Relaxed structures from a DFT study of the gas-phase ligand exchange Rh(EtCp)(CO)2 + AlH3 → RhH(CO)2 + AlH2(EtCp)

They can include metastable forms and fragments. Learned potentials proposed many of the starting structures.

The reactants' complex (1 Al, 9 C, 12 H, 2 O and 1 Rh atoms, singlet), relaxed in ωB97X-D3(BJ):
25
pbc="F F F"
Rh 0.408 0.95 -0.618
C -1.939 -0.556 2.16
H -2.809 -1.177 2.422
H -2.307 0.296 1.567
H -1.521 -0.161 3.099
C -0.913 -1.379 1.385
H -0.576 -2.226 2.007
H -1.37 -1.819 0.484
C 0.314 -0.618 0.958
C 0.869 0.569 1.588
H 0.409 1.125 2.403
C 2.072 0.894 0.938
H 2.716 1.744 1.157
C 2.282 -0.082 -0.111
H 3.133 -0.115 -0.792
C 1.244 -1.053 -0.037
H 1.144 -1.941 -0.659
C 0.961 2.097 -2.01
O 1.319 2.787 -2.841
C -1.389 1.489 -0.781
O -2.475 1.818 -0.861
Al -0.327 -0.527 -2.687
H 1.099 -1.046 -3.206
H -1.081 0.535 -3.619
H -1.261 -1.603 -1.947

An intermediate (1 Al, 9 C, 12 H, 2 O and 1 Rh atoms, singlet), relaxed in ωB97X-D3(BJ):
25
pbc="F F F"
Rh 0.099 1.251 -1.113
C -1.707 -2.008 -0.759
H -2.307 -2.867 -1.101
H -1.35 -1.464 -1.649
H -2.366 -1.326 -0.199
C -0.529 -2.461 0.113
H -0.907 -3.009 0.992
H 0.094 -3.174 -0.454
C 0.327 -1.316 0.582
C 0.367 -0.755 1.845
H -0.228 -1.079 2.702
C 1.223 0.41 1.829
H 1.696 0.86 2.708
C 1.789 0.486 0.504
H 2.629 1.123 0.224
C 1.223 -0.561 -0.268
H 1.622 -0.936 -1.214
C -1.038 2.552 -1.827
O -1.744 3.348 -2.234
C 1.354 1.394 -2.567
O 2.111 1.499 -3.407
Al -0.231 1.888 1.456
H -1.482 1.68 2.416
H -1.048 1.123 0.071
H 0.405 3.344 1.35
